1. a-Si$_{2}$N$_{2}$O with NH$_{2}$, OH and NH surface densities of 1.7, 3.4 and 3.4 nm⁻², reaction N-H* + HfCp(NMe2)3 → N-Hf(C5H5)(NMe2)2* + HNMe2 (HfCp(NMe2)3 = (cyclopentadienyl)tris(dimethylamido)hafnium), in-plane cell area 1.18 nm², pressure of the gas 10 Pa: transition-state theory on rev-vdW-DF2//r2SCAN+rVV10 (remark: this method missed its lab check on sticking probabilities; a lower path may exist; its edge-sharing tetrahedra may be unusually reactive; one patch of a glass that a learned potential made; the slab has a lower form; with estimated vibrations) log10 of the net rate per site in s⁻¹, ignoring competing reactions (150 °C) -0.8, log10 of the net rate per site in s⁻¹, ignoring competing reactions (250 °C) -1.2, log10 of the net rate per site in s⁻¹, ignoring competing reactions (350 °C) -1.5, log10 of the net rate per site in s⁻¹, ignoring competing reactions (450 °C) -1.7
2. polar o-phase (Pca21) ZrO$_{2}$ (111) film with 5 layers of metal ions and vacuum on both sides, ε$_{biaxial}$ = +1.5%, 1 OH⁻(ads) on P+ and 1 H⁺(ads) on P− per cell of area 47 Å², polar axis ∥ [001]: r2SCAN+rVV10 (remark: not checked against measurements; sensitive to the arrangement of H; the k-mesh can miss a band edge) ionisation energy (polarization's positive face) 6.50 eV, ionisation energy (polarization's negative face) 5.97 eV, electron affinity (polarization's positive face) 2.50 eV, electron affinity (polarization's negative face) 1.97 eV, calculated band gap (counting any surface states) 4.00 eV
3. t-HfO$_{2}$ (001) slab in vacuum (P42/nmc, 2 cation layers), indexed with a = 3.6 Å, b = 3.6 Å, c = 5.2 Å, no adsorbates, symmetry imposed: r2SCAN+rVV10 (remark: not checked against measurements; keeps its phase only while its symmetry is held) surface stress along the cell's 5.04 Å edge (positive if tensile) 1.86 N/m, surface stress perpendicular to the cell's 5.04 Å edge (positive if tensile) 1.86 N/m, magnitude of the shear surface stress along the cell's 5.04 Å edge 6.28 N/m
4. Si-I, nitrogen interstitial paired with the nitrogen interstitial, charge 0, C2h symmetry, local vibrational mode: the 3rd highest of 8, shared by the defect's N and N: r2SCAN harmonic wavenumber 774 cm-1, harmonic wavenumber (64-site cell, one k-point) 775 cm-1, harmonic wavenumber (¹⁵N in place of ¹⁴N at both of the defect's N) 757 cm-1
5. surface-hydroxylated (0001) α-Al$_{2}$O$_{3}$ (areal density of bridging OH = 15.3 nm⁻²), surface Al atom (bonded to 5 O; 1.4 Å below the adsorbate-free surface's top heavy atom) beside intact adsorbed BCl3, adsorption density 0.73 nm⁻²: HSE06 ΔSCF on r2SCAN+rVV10 geometries (remark: its lab check passed, but had no case like this; a bond of the surface opens) core-level Al 2p3/2 binding-energy shift (relative to the substrate's own line) 0.50 eV
6. reaction HCOOH* + I* → HCOO* + HI* on the Mo(111) surface: RPBE//rev-vdW-DF2 (remark: not checked against measurements) reaction energy (each species adsorbed separately) 1.37 eV
7. dissociation of adsorbed TaBr$_{5}$ into TaBr$_{4}$* and Br* on Al-terminated Al$_{3}$Ta(110): rev-vdW-DF2 (remark: this method missed its lab check; the program warned about an electronic state) activation barrier from the adsorbed reactant 0.13 eV, energy of the transition state relative to the gas-phase reactant -2.23 eV
8. Ru(0001) with 1 ML of H in fcc sites, C atom (in C11H24HfN3, which has no bond to the surface; bonded to 3 H and N; 7.1 Å above the adsorbate-free surface's top heavy atom; one of 5 alike) of reacted HfCp(NMe2)3 (turned into C11H24HfN3 (with H from the slab, with no bond to the surface)), adsorption density 0.99 nm⁻²: PBEsol ΔSCF on r2SCAN+rVV10 geometries (remark: not checked against measurements; other products may be lower; the hole is probably overscreened in this small cell; a charge-transfer final state, so the main line may lie higher) core-level C 1s binding-energy shift (relative to C bonded to 3 H and N in gaseous HfCp(NMe2)3, after adding the adsorbate-free surface's work function) 1.42 eV
9. low-density a-InGaZnO$_{4}$ (ρ = 4.75 g/cm³), In atom (bonded to 5 O; to 6 O without the defect; 2.46 Å from the defect) at interstitial H (charge +1; as a hydroxyl; nearest metals Zn at 2.4 Å, In at 2.5 Å, Zn at 2.8 Å, Zn at 2.9 Å and Ga at 3.2 Å): LAK on r2SCAN geometries (remark: such values missed their lab check, which had only other elements; a learned potential made the glass; includes a lasting rearrangement of the glass) quadrupole coupling C_Q of ¹¹⁵In 155 MHz
10. O vacancy in the vicinity of the a-In$_{3}$GaZn$_{2}$O$_{8}$/a-Al$_{2}$O$_{3}$ interface, 5.2 Å into the amorphous Al2O3 from interface 1, total charge +2, reaction: H in the O vacancy + H on a nearby anion → the vacancy + H2: HSE06 (remark: one path at one site in one model; an end point may not be fully relaxed; may include a change elsewhere in the stack; not checked against measurements) reverse barrier 1.10 eV
11. wurtzite AlN co-doped with Ca (16.7% of cation sites) and Hf (16.7% of cation sites), zero external stress, random alloy modelled by one Al$_{32}$Ca$_{8}$Hf$_{8}$N$_{48}$ SQS: LDA static permittivity perpendicular to c (at fixed strain) 10.08, static permittivity along c (at fixed strain) 12.88
12. Si–I bond scission in SiI* to give Si* and I* on Ni/Si-terminated NiSi(111): harmonic transition-state theory on rev-vdW-DF2 (remark: this method missed its lab check on barriers) log10 of the forward rate constant in s⁻¹ (200 °C) 9.0, log10 of the forward rate constant in s⁻¹ (300 °C) 9.6, log10 of the forward rate constant in s⁻¹ (400 °C) 10.0, log10 of the backward rate constant in s⁻¹ (300 °C, per site at unit coverages) 6.3
13. α-cristobalite SiO2(101) with 4.9 single silanols per nm², etch step (*NH)3SiF + H(g) → (*NH)2SiF• + *NH2 (H• breaking the Si-N back bond, from the N side; NH in place of three of the site's O neighbours), 1.63 nm² cell: HSE06-D3(BJ)//r2SCAN+rVV10 (remark: this method missed its lab check on barriers; semilocal DFT tends to lower or remove radicals' barriers; the saddle covers only part of the step) activation barrier (from the adsorbed state) 0.90 eV, transition-state energy (relative to the separated reactants) 0.93 eV, reverse barrier (from an intermediate) 0.69 eV, overall barrier (largest rise from any state to a later one) 0.93 eV
14. surface reaction CH$_{3}$CH(CH$_{3}$)NCHCHNC(CH$_{3}$)CH$_{3}$_ads → CH$_{3}$CH(CH$_{3}$)NCHCHNC(CH$_{2}$)CH$_{3}$_ads + H_ads on NiAl(110), Al/Ni termination: harmonic transition-state theory on RPBE//rev-vdW-DF2 log10 of the forward rate constant in s⁻¹ (200 °C) 3.1, log10 of the forward rate constant in s⁻¹ (300 °C) 4.8, log10 of the forward rate constant in s⁻¹ (400 °C) 6.0, log10 of the backward rate constant in s⁻¹ (300 °C, per site at unit coverages) 9.7
15. In-Ga-Zn oxide (amorphous, 3:1:1 metal atomic ratio), O atom (of a hydroxyl; neighbours In at 2.13 Å (which has 6 O), In at 2.18 Å (6 O), In at 2.25 Å (6 O); H at 0.975 Å; 0.98 Å from the defect) at interstitial H (charge +1; as a hydroxyl; nearest metals In at 2.4 Å, In at 2.5 Å, In at 2.6 Å, Ga at 3.1 Å and In at 3.1 Å): r2SCAN with a full core hole (remark: such values missed their lab check; a learned potential made the glass) shift of the onset of the O K-edge absorption (relative to the same atom without the defect) 2.43 eV, shift of the centroid of the O K-edge absorption (relative to the same atom without the defect) 1.07 eV
16. lanthanum-doped Hf$_{0.5}$Zr$_{0.5}$O$_{2}$ in the polar Pca2_1 phase, La on 6.25% of cation sites with compensating V_O on 1.56% of O sites, Hf$_{15}$Zr$_{15}$La$_{2}$O$_{63}$ SQS (one configuration), (111) film, in-plane strain +2% biaxial, single domain, long axis labelled 1, polarization axis labelled 3 with its sense taken from the fluorite parent: PBEsol (remark: not checked against measurements) piezoelectric constant d33,f of a clamped film (along its normal) -1.13 pm/V
17. bare Cu(111), reaction Hf(OiPr)4 → C12H27HfO4* + H* (by C-H scission; Hf(OiPr)4 = tetraisopropoxohafnium) at a full inhibitor layer of aniline (bound by aniline → C6H6N* + ½ H2; 5.4 per nm²), less one molecule per cell,, 1.48 nm² cell, gas at 10 Pa: transition-state theory on r2SCAN+rVV10 (remark: not checked against measurements; with estimated vibrations) Arrhenius activation energy of the reaction from the adsorbed state (250 °C) 1.49 eV, log10 of the prefactor of the reaction from the adsorbed state in s⁻¹ (250 °C) 11.9, log10 of the rate constant of the reaction from the adsorbed state in s⁻¹ (250 °C) -2.4, log10 of the reverse rate constant in s⁻¹ (250 °C) 6.1, log10 of the reaction probability per collision (250 °C) -15.0
18. amorphous Si3N4 with 4.3 NH2 and 4.3 NH per nm², tetrakis(dimethylamido)molybdenum adsorbed, 1.16 nm² cell: r2SCAN+rVV10 (remark: one patch of a glass that a learned potential made; the reference surface relaxed to a lower form; the slab has a lower form) shortest distance from the molecule's H to the surface's H 2.00 Å, net Bader charge of the adsorbed molecule -0.01 e
19. Ta (Im$\bar{3}$m, No. 229), freestanding [110]-oriented nanowire, 1.33 nm in diameter,, 36-atom repeat unit, axial transport at 300 K: PBEsol + non-self-consistent spin-orbit coupling on rescaled r2SCAN geometries (remark: not checked against measurements; functionals differ widely on its moments; the k-mesh may miscount a channel) ballistic conductance 7.57 G₀, ballistic conductance per cross-sectional area 0.428 ×10¹⁵ S/m², ratio to the bulk's ballistic conductance per area 0.237, ratio to the bulk's conductivity (at the same constant relaxation time) 0.0601
20. In-Ga-Zn oxide (amorphous, 2:2:1 metal atomic ratio), 12 non-hydroxyl O atoms (those within 4 Å of the defect) at interstitial H (charge -1; as a hydroxyl; nearest metals Ga at 2.7 Å, Zn at 2.7 Å, In at 2.9 Å, In at 2.9 Å and In at 3.1 Å): r2SCAN (remark: not checked against measurements; a learned potential made the glass; metals trap two of the electrons, and in HSE06 such forms are almost never as stable as charge +1; without the cell's charged background, about 0.2 eV higher per unit of positive charge) mean initial-state O 1s binding-energy shift (relative to the same atoms without the defect) -0.01 eV
21. gaseous MoCl3(NMe2)⁺, doublet, cation of: trichloro(dimethylamido)molybdenum: ωB97X-D3(BJ) shortest Mo-Cl distance (center to ligand) 2.178 Å, longest Mo-Cl distance (center to ligand) 2.194 Å, Mo-N distance 1.822 Å, smallest Cl-Mo-Cl angle 110 degrees, largest Cl-Mo-Cl angle 117 degrees, smallest Cl-Mo-N angle 104 degrees
22. free-standing Hf$_{0.5}$Zr$_{0.5}$O$_{2}$ slab (parent phase: non-polar orthorhombic Pbcn, orientation: (010), cation layers: 8), orientation given in the axes of a 4.9 × 5.7 × 5.2 Å cell, Hf planes alternating with Zr planes, both faces clean: HSE06 on r2SCAN+rVV10 geometries (remark: not checked against measurements; the k-mesh can miss a band edge) ionisation energy (face with the higher vacuum level) 7.97 eV, ionisation energy (face with the lower vacuum level) 7.51 eV, electron affinity (face with the higher vacuum level) 3.13 eV, electron affinity (face with the lower vacuum level) 2.66 eV, calculated band gap (counting any surface states) 4.84 eV
23. the gas-phase reaction GaH2(CF3) → GaH(CF3) + H: PBE0-D3(BJ) (remark: not checked against measurements) bond dissociation enthalpy at 298 K 323.1 kJ/mol, reaction entropy at 298 K and 1 bar 115 J/(mol K)
24. C$_{2}$H$_{4}$ adsorbed on the Ir(111) surface: r2SCAN+rVV10//rev-vdW-DF2 (remark: the same calculation in rev-vdW-DF2 missed its lab check) adsorption energy (negative if bound) -1.60 eV, formation energy (against CH4(g) and H2(g)) 1.02 eV